amorphous-phase InGaZnO4, Ga atom (bonded to 4 O; 2.62 Å from the defect) at interstitial H (charge -1; as a hydroxyl; nearest metals Ga at 2.3 Å, In at 2.4 Å, Ga at 2.4 Å, Ga at 2.6 Å and In at 3.0 Å)
functional: HSE06 on r²SCAN geometries
remark: such values missed their lab check; a learned potential made the glass; metals trap two of the electrons, and in HSE06 such forms are almost never as stable as charge +1; includes a lasting rearrangement of the glass
C_Q(⁷¹Ga): 23.3 MHz

amorphous-phase Ga2O3, Ga atom (bonded to 4 O; 1.94 Å from the defect) at an O vacancy (charge 0; the missing O was bonded to 3 Ga; nearest metals Ga at 1.6 Å, Ga at 1.6 Å, Ga at 1.9 Å, Ga at 3.4 Å and Ga at 3.5 Å)
functional: LAK on r²SCAN geometries
remark: such values missed their lab check; a learned potential made the glass
C_Q(⁷¹Ga): -22.3 MHz